Calculated properties

Calculations on tetragonal WZrTe₈ in No. 89 (ε_biax = +1% in the (110) plane) with PET-MAD-S 1.6 (machine-learned potential) yield a mean atomic volume of 31.3 Å^3/atom. With GGA-PBEsol, we obtain for monoclinic AlIn₂P₂As in No. 8 (-1% [010] uniaxial strain) (remark: doubtful) an average electronic part of the relative permittivity of 11.05 and an orientationally averaged refractive index in the long-wavelength limit of 3.325.